TiMoO4F2 (P21/m, monoclinic) / r2SCAN+rVV10 / net moment: 0.00 μB/atom
MgFe2Ir4Al (P4/mmm, tetragonal) / r²SCAN / volume: 13.7 Å³/atom
Zr5O3 (P-3c1, trigonal) / r²SCAN / density: 7.01 g/cm³ / energy above competing phases: 39 meV/atom / cohesive energy: 6.80 eV/atom / states at Fermi level: 0.18 per eV per atom
MnFeAs (Cmc21, orthorhombic), (001) surface / r²SCAN / surface energy: 0.86 J/m2
NiCo2S4 (Fd-3m), double counting: fixed, bands: r2scan, kelvin: 600 / r2SCAN+DMFT at 600 K with a fixed double counting, paramagnetic / paramagnet's gap by DMFT: 0.0 eV / mass enhancement by DMFT: 1.30 / paramagnet's largest lasting local moment along one axis by DMFT: 0.10 μB / largest instantaneous local moment along one axis by DMFT: 1.28 μB; vs expt.: NiCo2S4 (spinel, Fd-3m): band gap = 0 eV (metallic, no gap)
Li4Mn3Sn2O9 (P63cm, hexagonal) / HSE06 / largest atomic moment: 3.93 μB / magnetisation: 0.00 T / lead of parallel spins over the best other order: -200 meV per magnetic atom
Sr2Mg12Pb7 (P-3, trigonal) / r²SCAN / volume: 26.6 Å³/atom
Cd4NiO5 (R-3m, rhombohedral) / r2SCAN+U / largest atomic moment: 1.70 μB / magnetisation: 0.00 T / lead of parallel spins over the best other order: -2.2 meV per magnetic atom
MoF3 (Pm-3m) / r2SCAN+U / gain of a spin spiral over the lowest collinear order: 0.0 meV per magnetic atom / share of a twist's cost that competing couplings take away: 5 % / angle from collinear of the spiral's nearest spins that turn: 0.00 ° / twist of the spin spiral: 0 ° per nm
Sn5Ge4 (P3, trigonal) / r²SCAN / energy of formation: 0.06 eV/atom
Mn3Fe (Immm, orthorhombic), (010) surface / r²SCAN / work function: 4.46 eV
BiFe3O6 (P212121, orthorhombic) / r2SCAN+U+rVV10 / energy of formation: -1.53 eV/atom